DFT results

| crystal | space group | case | functional | remark | band gap at the r2SCAN maximum stress [eV] |
|---|---|---|---|---|---|
| Al1 P1 | No. 216 | pure shear stress on the (111) plane in the [1-10] direction | HSE06 on r2SCAN geometries | on a coarse k-mesh that may miss the band edges | 0.00 |
| C1 Si1 | No. 216 | pure shear stress on the (110) plane in the [1-10] direction | HSE06 on r2SCAN geometries | on a coarse k-mesh that may miss the band edges | 0.00 |